DFT results

[r2SCAN+U] B2 Mn1 O4 (C222): calculated smallest direct gap = 4.08 eV
[r²SCAN] FeCoAl2 (Fm-3m), no spin: calculated electronic band gap = 0.00 eV
[r2SCAN+U] K2Mn5O10 (C2/m): maximum on-site magnetic moment = 3.31 Bohr magnetons, spontaneous magnetization = 1.01 T, energy advantage of parallel spin alignment over the best alternative arrangement = 4 meV per magnetic atom
[rev-vdW-DF2] stannane (I-43m): net magnetization = 0.00 μB per atom